{"formula": "gaseous HfF4(AsH3)⁻", "case": "doublet, anion of: (arsine)tetrafluorohafnium", "xc": "ωB97X-D3(BJ)", "largest F–Hf–F bond angle [deg]": 163}